First-principles data

Formula, System, Functional, Remark, Result
amorphous Sn58In24Ga18 oxide, -, r2SCAN+rVV10, a learned potential made the glass; this method failed its lab check; its conductivities tend to be low, Allen–Feldman thermal conductivity κ_AF at T = 600 K 0.907 W/mK
amorphous Al51Si49 oxynitride with 37% N, -, r2SCAN with HSE06's shift, a learned potential made the glass, calculated Tauc band gap 5.302 eV; n(633 nm) 1.761
melt-quenched amorphous gallium silicon tungsten indium oxide (Ga0.42Si0.3W0.2In0.08O1.95), -, r2SCAN+rVV10, a learned potential made the glass; the cells have voids, mean Born effective charge of gallium 3.00 e; mean Born effective charge of indium 3.28 e; mean Born effective charge of oxygen -1.76 e; mean Born effective charge of silicon 3.34 e; mean Born effective charge of tungsten 4.63 e
amorphous Si3N4, "Au on Si's site, mean over sites", hybrid DFT (HSE06), this method failed its lab check in oxides; a learned potential made the glass, transition level (3−/−) above E_v 2.40 eV; transition level (3−/−) below E_c 1.81 eV